With HSE06 on r2SCAN geometries, we obtain for an O atom (bonded to 2 In and 2 Ga; 2.91 Å from the defect) at an O vacancy holding one H (charge +1; as H on metal; the missing O was bonded to 3 In; nearest metals In at 2.1 Å, In at 2.1 Å, In at 2.2 Å, Zn at 2.9 Å and Ga at 3.4 Å) in amorphous InGaZnO4 quenched at 3 K/ps (remark: such values missed their lab check; a learned potential made the glass) a quadrupole coupling C_Q of ¹⁷O of -3.67 MHz.

Calculations on the reaction N-H* + MoCl5 → N-MoCl4* + HCl on TiN(111), with a full layer of NH in the places of the next N (0.93 nm² cell) with RPBE//r2SCAN+rVV10 (remark: r2SCAN+rVV10 missed its lab check on barriers; a lower path may exist; crowded by its periodic images; the adsorbed molecule is an ion) yield an activation barrier (from the adsorbed state) of 1.70 eV.